DFT results

## trigonal ordered GaSe₀.₆₂₅S₀.₃₇₅ (P3m1, no. 156), neutral Gaᵢ center, 48 atoms per supercell
rVV10 results
theoretical largest gap near E_F: 1.038 eV
theoretical occupied-unoccupied gap: 0.000 eV

## rhombohedral Mg₇SeTe₆ (R-3m, no. 166), neutral V_Mg center (site 4 of 4), 42 atoms per supercell
GGA-PBE results
mean outward NN displacement Δr around the defect: 0.045 Å
maximum host-atom displacement: 0.060 Å